{"compound": "vitreous MgSiO3", "system": "reaction Si-O + H2 → Si-H + H-O of one molecule with one Si-O bond, for one 1.56 Å Si–O bond chosen for a low-energy transition state, attacked Si bonded to 4 O, leaving O bonded to 1 Si and 1 Mg with a bond angle of 144°", "method": "r2SCAN+rVV10", "remark": "barely checked against measurements; a learned potential made the glass; probably about 0.2 eV too low, to judge by coupled cluster on molecules; the search is unsure in glasses with a metal; includes the molecule's move from another atom, where it may react more easily; the attacked bond doesn't fully break", "energy barrier relative to the most stable pre-reaction complex at the bond [eV]": 1.79}
{"compound": "amorphous SiO2 with 4.1 OH per nm²", "system": "band of the O-H stretch of hydrogen-bonded OH bonded to Si (the higher in wavenumber of 2 such; 2 modes per cell) at the reacting site before the step O-H* + (O)2Hf(C5H5)(NMe2)* → (O)3Hf(C5H5)* + HNMe2 (earlier: HfCp(NMe2)3 binds at O-H and loses NMe2 as HNMe2, then the grafted group loses NMe2 as HNMe2 to another O-H), 1.5 nm² cell", "method": "PBEsol", "remark": "not checked against measurements; one small patch, and a learned potential made the glass", "out-of-plane IR intensity per cell [km/mol]": 33}
{"compound": "TaC (100) surface, no adsorbates", "system": "etch step SF6(g) → 2 F (each on 1 Ta) + SF4 (on 1 Ta), where the SF4 is held only through its F, with no bond from its S to the surface (SF6 breaking its S-F bond), 1.29 nm² supercell", "method": "r2SCAN+rVV10", "remark": "not checked against measurements", "ΔE_rxn (separated reactants → product) [eV]": -5.61}
{"compound": "Cl-terminated Si0.5Ge0.5(100)-(2×1) surface with one Cl per dimer atom", "system": "etch step (*Ge)2SiCl2 + Cl(g) → (*Ge)SiCl3 + *Ge• (Cl• breaking the Si-Ge back bond, from the Si side; once the site has reacted with 1 Cl2), site with one Si atom initially bonded to two Cl (2.03, 2.09 Å) and two Ge (2.37, 2.43 Å), 1.22 nm² surface cell", "method": "RPBE//r2SCAN+rVV10", "remark": "not checked against measurements; includes the strain of a crowded layer; one random arrangement of the alloy; without the halogen atom's spin-orbit coupling", "E_ads of the reactant prior to reaction (more negative = stronger binding) [eV]": -0.32}
{"compound": "bixbyite In2O3", "space_group": "Ia-3", "system": "Al on In's site next to Hf on In's site, charge +1, on the In site with 6 O at 2.18 Å and the In site with 6 O at 2.13 to 2.23 Å, atom: O with 1 Al at 2.05 Å, 1 Hf at 2.07 Å and 2 In at 2.30 to 2.32 Å, 2.0 Å from the defect", "method": "r2SCAN ΔSCF", "remark": "such values missed their lab check", "ΔBE(O 1s) vs. defect-free bulk [eV]": 0.41, "O 1s initial-state CLS vs. defect-free bulk [eV]": 0.23, "ΔEB(O 1s) due to final-state effects (vs. the pristine host) [eV]": 0.18}
{"compound": "bond cleavage in SiH3SiH* to yield SiH3* and SiH* on the Si-terminated HfSi(210) slab (bulk cell with b < c < a)", "method": "harmonic transition-state theory on r2SCAN+rVV10//rev-vdW-DF2", "remark": "the same calculation in rev-vdW-DF2 missed its lab check on barriers", "log10 of the site-normalized backward rate constant in s⁻¹ at unit coverages, 300 °C": 8.2}
{"compound": "the reactant complex of the gas-phase ligand exchange Cu(iPr-amd) + SiH2Cl2 → CuH + SiHCl2N(C(CH3)(NCH(CH3)2))(CH(CH3)2)", "system": "singlet; iPr-amd: N,N'-diisopropylacetamidinate", "method": "ωB97X-D3(BJ)", "Si–N distance (bond formed in the reaction) [Å]": 1.92, "Si–N Mayer BO (bond made in the reaction)": 0.73}
{"compound": "Si–Ge bond cleavage in SiF3-Ge(GeH3)3 (a cluster model of SiGe) by HF2⁻ in aqueous solution", "system": "1 M etchant, 3 more waters treated explicitly, associative channel", "method": "LC-ωPBE-D3(BJ)/SMD//B3LYP-D4", "remark": "this method missed its lab check; the change with temperature is unreliable; rough, as its top isn't a saddle; ωB97M-V's barriers for Ge and SiGe are far above those from measured etch rates", "log10 of the Eyring rate constant per bond (s⁻¹) at 80 °C and 1 M etchant": 6.0}
{"compound": "intermetallic CuAl2", "space_group": "I4/mcm", "system": "C16 structure, uniaxial tension along [001], all other stress components relaxed", "method": "r2SCAN", "true stress σ at a tensile strain of 1% [GPa]": 1.67, "true stress σ at a tensile strain of 2.5% [GPa]": 3.87, "true stress σ at a tensile strain of 5% [GPa]": 6.79, "true stress σ at a tensile strain of 5.6% [GPa]": 7.11, "true stress σ at a tensile strain of 6.2% [GPa]": 7.18, "true stress σ at a tensile strain of 6.9% [GPa]": 6.99}
{"compound": "Si–O scission in SiO2 by F⁻(aq) with NH4⁺(aq) (cluster model: Si(OH)F2-OSi(OH)3)", "system": "3 extra explicit H2O, [preassociated etchant] = 1 M, associative mechanism", "method": "ωB97M-V/SMD//B3LYP-D4", "remark": "this method missed its lab check; the change with temperature is unreliable", "ΔG‡ at 80 °C (maximum rise in G from the reactants or any prior minimum) [kJ/mol]": 70.0, "log10(k_Eyring/s⁻¹) per bond at 80 °C with 1 mol/L pre-associated etchant": 2.5}
{"compound": "monoclinic ZrO2", "space_group": "P2_1/c", "system": "vacancy–Ti defect pair (V(O)–Ti(Zr)), charge +1, spin 1/2, on the O site with 3 Zr at a mean 2.09 Å, about C1 symmetry, nucleus: O with 1 Ti at 2.12 Å and 3 Zr at 2.14 to 2.25 Å, 2.12 Å from the atom with the most spin", "method": "r2SCAN on HSE06 geometries", "remark": "in a test radical the isotropic part was over 25% off the all-electron value", "¹⁷O A_iso [MHz]": -6.33, "axial component of the ¹⁷O hyperfine tensor, (A∥ − A_iso)/2 [MHz]": -2.72}
{"compound": "Rh(acac)3* ⟶ Rh(CH3C(O)CHC(CH2)O)(acac)2* + H* over Rh(211) at a precoverage of 5.6 NH nm⁻²", "system": "1.78 nm² cell, acac: acetylacetonate", "method": "RPBE//rev-vdW-DF2", "remark": "the reactant is unbound in this method, so this means little", "barrier height from the adsorbed reactant to the transition state [eV]": 1.37}